DFT results

Al1 Ru1 (Pm-3m), free-standing (111) slab, 0.78 nm thick,, 9-atomic-layer slab, Al termination on both surfaces, ordered O overlayer adsorbed on the upper one at a coverage of 6.5 atoms/nm² | RPBE on rescaled r²SCAN geometries (remark: not checked against measurements) | adsorption energy per O atom (against ½ O2, negative if bound, without zero-point energy): -2.42 eV
CoSi2 (Fm-3m), free-standing 0.61 nm thick (111) film, 6 atomic layers, both faces Si-terminated and cut 0.77 Å above the next Co layer, with 8.2 O atoms/nm² adsorbed in an ordered layer on the top face | PBEsol on rescaled r²SCAN geometries (remark: not checked against measurements) | adsorption energy per O atom (against ½ O2, negative if bound, without zero-point energy): -2.46 eV
MoSi2 (I4/mmm), free-standing 0.78 nm thick (001) film, 6 atomic layers, both faces Si-terminated and cut 1.29 Å above the next Mo layer, with 9.7 O atoms/nm² adsorbed in an ordered layer on the top face | PBEsol on rescaled r²SCAN geometries (remark: not checked against measurements; partly reconstructed from the ideal cut) | adsorption energy per O atom (against ½ O2, negative if bound, without zero-point energy): -3.03 eV
Al1 Ni1 (Pm-3m), free-standing (110) slab, 0.61 nm thick,, 3 layers of atoms, upper face decorated with ordered oxygen adatoms at an areal density of 8.6 nm⁻² | DFT-r2SCAN (remark: not checked against measurements) | adsorption energy per O atom (against ½ O2, negative if bound, without zero-point energy): -3.72 eV